First-principles data

Within r2SCAN+rVV10, triclinic C₁₆H₁₃ClO₃ (P1̄) is found to have an electron effective mass m_n* (density of states) of 6.0 m_e, a CB effective density of states at room temperature of 3.7e+20 cm^-3, an energy separation between the two lowest conduction bands of 0.03 eV, a m_h of 8.0 m_e, a hole DOS effective mass of 8.7 m_e and a N_V (300 K) of 6.5e+20 cm^-3.
Within r2SCAN+rVV10, triclinic C₆H₁₂O₁₂·2H₂O (P1̄) is found to have an effective mass of holes at 13° to the c-axis of 1.2 m_e, a hole mass 2° off the a-axis of 2.1 m_e and a hole mass 7° off the (010) normal of 3.9 m_e.
Within r2SCAN, monoclinic Nd₃Pt₇Sb₄ (C2/m) is found to have a real permittivity ε′ at 633 nm of 5.5 and an imaginary part of the dielectric function at 633 nm of 20.
tetragonal CuPt₂Sn (I4/mmm) was studied in r2SCAN (remark: metallic, and in good metals electrons carry most of the heat), where its Pugh's ratio B/G equals 3.39, its longitudinal wave speed c_L equals 4.22 km s⁻¹, its transverse elastic wave velocity v_t equals 1.94 km s⁻¹, its Debye velocity equals 2.19 km s⁻¹, its Debye temperature (Θ_D) equals 261 K and its minimum lattice thermal conductivity equals 0.72 W m⁻¹ K⁻¹.
monoclinic In₂Se₃ (C2/m) was studied in r2SCAN + spin-orbit coupling, where its valence-band spin splitting equals 0.00 meV, its valence-band spin-splitting strength α_v equals 0.00 eV Å, its conduction band spin-splitting energy equals 0.00 meV and its spin-splitting parameter α of the conduction band equals 0.00 eV Å.
Within HSE06, trigonal K₃Nb₂O₈Sc (P3̄m1) is found to have a calculated smallest direct gap of 5.69 eV and a calculated E_gap with SO coupling of 5.56 eV.
cubic AgCa₂In (Fm3̄m) was studied in r2SCAN, where its Ca 3d PDOS at E_F (states/eV/Ca atom) equals 0.43, its Ag 4d PDOS at E_F (states/eV/Ag atom) equals 0.069, its In 5s PDOS at E_F (states/eV/In atom) equals 0.013 and its In 5p PDOS at E_F (states/eV/In atom) equals 1.12.
triclinic Br₈CsH₂Pa (P1̄) was studied in r2SCAN+rVV10, where its electron effective mass m_n* (density of states) equals 28 m_e, its CB effective density of states at room temperature equals 3.7e+21 cm^-3, its energy separation between the two lowest conduction bands equals 0.22 eV, its m_h equals 4.2 m_e, its hole DOS effective mass equals 6.9 m_e and its N_V (300 K) equals 4.5e+20 cm^-3.